Crystal & Case & Theory & Remark & d_TS(H–O) of the bond formed in the reaction [angstrom] & d_TS(Si–O) of the bond formed in the reaction [angstrom] & O–H separation at the saddle point for the bond that breaks [angstrom] & Si–O separation at the saddle point for the bond that breaks [angstrom] & Lower bound on the magnitude of the imaginary vibrational frequency at the transition state [cm⁻¹] & ZPE correction to the transition-state energy, relative to the separated reactants [eV] \\
\hline
methylated amorphous SiO2 (a model of SiOCH), with 2.8 Si-CH3 and 1.4 OH per nm² & reaction OH* + CF3COOH → O2CCF3* + H2O, 1.45 nm² cell & r²SCAN+rVV10 & one patch of a glass that a learned potential made; the slab may have a lower form & 0.97 & 1.71 & 1.94 & 2.30 & 119 & 0.03 \\